First-principles data

Sc5InN6 (space group Cmmm), +1.5% biaxial strain in the (100) plane
functional: DFT (PBE)
theoretical E_g (direct): 0.521 eV

Ag₃KSe₂ (space group C2/m, no. 12)
functional: B3LYP
theoretical E_g (direct): 1.258 eV

ZrTi₂O₆ (space group Immm, no. 71)
functional: HSE06 hybrid DFT
theoretical E_g (direct): 3.055 eV

PbO, ultrathin sheet
functional: DFT-LDA
theoretical E_g (direct): 2.692 eV

Ge₂As₂STe₄ (space group Cm, no. 8)
functional: DFT (PBEsol)
remark: doubtful: the gap is so narrow that the bands may be crossed or inverted
theoretical E_g (direct): 0.226 eV

α-quartz GeO2 (space group P3221), +2.4% biaxial strain in the (0001) plane
functional: DFT (PBE)
theoretical E_g (direct): 3.245 eV
experimental value: unstrained GeO2 (hexagonal, quartz type, P3121): band gap = 6.6 eV

Mo₂W₂Se₅Te₃ (space group P3m1, no. 156), applied [112̄0]–[11̄00] shear of +3.6%
functional: DFT-LDA
theoretical E_g (direct): 0.955 eV

rhombohedral TiBaO₃ (space group R3m, no. 160)
functional: PBEsol0
theoretical E_g (direct): 4.831 eV
experimental value: TiBaO3 (tetragonal, P4mm): smallest direct gap = 3.13 eV (single crystal, 298 K, from k^2 extrapolation, optical absorption edge)